First-principles data

## isolated neutral Ta–Hg atom pair, collision treated classically, repulsive wall only, lowest state found, as a function of relative translational energy
scalar-relativistic MP2 results
remark: not checked against measurements; less sure, as one determinant describes the pair poorly
transport cross-section σ_tr at E = 100 eV: 5.64 Å²
transport cross-section σ_tr at E = 300 eV: 3.72 Å²